{"formula": "monoclinic HgGaSeTe", "sg": "C2", "xc": "GGA-PBE", "d_avg (Hg site to first-shell neighbours) [Å]": 3.849}
{"formula": "trigonal Hg₃Bi₂", "sg": "P3̄m1", "case": "on the lattice of Au3Bi2", "xc": "GGA-PBE", "remark": "doubtful", "d_avg (Hg site to first-shell neighbours) [Å]": 3.092}